Simulation summary

With DFT (r2SCAN), we obtain for the (0001) surface of Sc3Ni13B2 [P6/mmm] (remark: on the ScNi2 side of (0001), with the saddle 0.30 eV below the gas) a barrier to splitting gaseous NH3 in r2SCAN of 0.00 eV.

Calculations on the (0001) face of CaZnGe [P63/mmc] with DFT (r2SCAN) (remark: on (0001), with the saddle 0.21 eV below the gas) yield a barrier to splitting gaseous NH3 in r2SCAN of 0.00 eV.

With DFT (r2SCAN), we obtain for the (100) face of CaAgGe [Pnma] (remark: on (100), with the saddle 0.22 eV below the gas) a barrier to splitting gaseous NH3 in r2SCAN of 0.00 eV.

Calculations on the (01-14) face of Hf5TiC6 [P-3m1] with DFT (r2SCAN) (remark: on (01−14), with the saddle 0.04 eV below the gas) yield a barrier to splitting gaseous NH3 in r2SCAN of 0.00 eV.

Calculations on the (100) face of Mo7Se8 [P-1] with DFT (r2SCAN) (remark: on (100), N next to Mo, H to Se) yield a barrier to splitting gaseous NH3 in r2SCAN of 1.14 eV, a barrier to splitting adsorbed NH3 in r2SCAN of 2.41 eV, a transition-state energy for splitting NH3 in r2SCAN of 1.14 eV and an energy of NH3's fragments side by side in r2SCAN of 0.67 eV.

With DFT (r2SCAN), we obtain for the (11-20) face of CaGa2AlAs3 [R3m] (remark: on (11−20), with the saddle 0.22 eV below the gas) a barrier to splitting gaseous NH3 in r2SCAN of 0.00 eV.

With DFT (r2SCAN), we obtain for the (01-18) face of HfTiCN [R-3m] (remark: on (01−18), with the saddle 0.12 eV below the gas) a barrier to splitting gaseous NH3 in r2SCAN of 0.00 eV.

With DFT (r2SCAN), we obtain for the (010) face of Ca2VN3 [C2/c] (remark: on (010), with the saddle 0.60 eV below the gas) a barrier to splitting gaseous NH3 in r2SCAN of 0.00 eV.

With DFT (r2SCAN), we obtain for the (11-20) face of Al2BiSb [R3m] (remark: on (11−20), with the saddle 0.04 eV below the gas) a barrier to splitting gaseous NH3 in r2SCAN of 0.00 eV.

Calculations on the (010) face of Na2Ba9Sn3O4 [Cmmm] with DFT (r2SCAN) (remark: on (010), with the saddle 0.52 eV below the gas) yield a barrier to splitting gaseous NH3 in r2SCAN of 0.00 eV.

Calculations on the (10-1) face of Ca2HgGa [P21/m] with DFT (r2SCAN) (remark: on (10−1), N next to Ca, H to Ca and Hg) yield a barrier to splitting gaseous NH3 in r2SCAN of 0.13 eV, a barrier to splitting adsorbed NH3 in r2SCAN of 0.92 eV and a transition-state energy for splitting NH3 in r2SCAN of 0.13 eV.

With DFT (r2SCAN), we obtain for the (112) face of alpha-WB (remark: on (112), N next to W, H to B and W) a barrier to splitting gaseous NH3 in r2SCAN of 0.35 eV, a barrier to splitting adsorbed NH3 in r2SCAN of 1.66 eV, a transition-state energy for splitting NH3 in r2SCAN of 0.35 eV and an energy of NH3's fragments side by side in r2SCAN of -0.23 eV.

With DFT (r2SCAN), we obtain for the (10-14) face of Sc2NSe [R-3m] (remark: on (10−14), with the saddle 0.22 eV below the gas) a barrier to splitting gaseous NH3 in r2SCAN of 0.00 eV.

With DFT (r2SCAN), we obtain for the (102) surface of LiEuAs [Pnma] (remark: on (102), N next to Eu and Li, H to As and Eu) a barrier to splitting gaseous NH3 in r2SCAN of 0.04 eV, a barrier to splitting adsorbed NH3 in r2SCAN of 0.87 eV and a transition-state energy for splitting NH3 in r2SCAN of 0.04 eV.

With DFT (r2SCAN), we obtain for the (100) face of ScZr3C4 [Pm-3m] (remark: on the ScZrC2 side of (100), with the saddle 0.08 eV below the gas) a barrier to splitting gaseous NH3 in r2SCAN of 0.00 eV.

Calculations on the (120) face of Nd4SnBiON [Pmn21] with DFT (r2SCAN) (remark: on (120), with the saddle 0.38 eV below the gas) yield a barrier to splitting gaseous NH3 in r2SCAN of 0.00 eV.

Calculations on the (01-18) face of ScTa3C4 [R-3m] with DFT (r2SCAN) (remark: on (01−18), N next to Sc, H to C and Sc) yield a barrier to splitting gaseous NH3 in r2SCAN of 0.09 eV, a barrier to splitting adsorbed NH3 in r2SCAN of 1.11 eV and a transition-state energy for splitting NH3 in r2SCAN of 0.09 eV.

With DFT (r2SCAN), we obtain for the (110) face of Sm3Cu3Sb4 [I-43d] (remark: on (110), nearest to Cu and Sb) a barrier to splitting gaseous NH3 in r2SCAN of 0.08 eV, a barrier to splitting adsorbed NH3 in r2SCAN of 1.29 eV, a transition-state energy for splitting NH3 in r2SCAN of 0.08 eV and an energy of NH3's fragments side by side in r2SCAN of -0.71 eV.

With DFT (r2SCAN), we obtain for the (110) face of TiFe2Ni8Ga4Ge [P4/mmm] (remark: on the TiNi4Ga2Ge side of (110), with the saddle 0.35 eV below the gas) a barrier to splitting gaseous NH3 in r2SCAN of 0.00 eV.

Calculations on the (10-1) face of Y4GaTe3 [P2/c] with DFT (r2SCAN) (remark: on (10−1), with the saddle 0.13 eV below the gas) yield a barrier to splitting gaseous NH3 in r2SCAN of 0.00 eV.

With DFT (r2SCAN), we obtain for the (100) face of Ca3VAs3 [Pnma] (remark: on (100), N next to Ca, H to As and Ca) a barrier to splitting gaseous NH3 in r2SCAN of 0.16 eV, a barrier to splitting adsorbed NH3 in r2SCAN of 1.00 eV and a transition-state energy for splitting NH3 in r2SCAN of 0.16 eV.

Calculations on the (130) face of Ti4N5H [I4] with DFT (r2SCAN) (remark: on (130), with the saddle 0.39 eV below the gas) yield a barrier to splitting gaseous NH3 in r2SCAN of 0.00 eV.

Calculations on the (221) face of Nd3TaN4 [C2/c] with DFT (r2SCAN) (remark: on (221), with the saddle 0.33 eV below the gas) yield a barrier to splitting gaseous NH3 in r2SCAN of 0.00 eV.

Calculations on the (011) face of CaMg6Cu6 [Immm] with DFT (r2SCAN) (remark: on the CaCu2 side of (011), with the saddle 0.01 eV below the gas) yield a barrier to splitting gaseous NH3 in r2SCAN of 0.00 eV.

With DFT (r2SCAN), we obtain for the (010) face of Na2Ca9Sn3O4 [Cmmm] (remark: on (010), with the saddle 0.66 eV below the gas) a barrier to splitting gaseous NH3 in r2SCAN of 0.00 eV.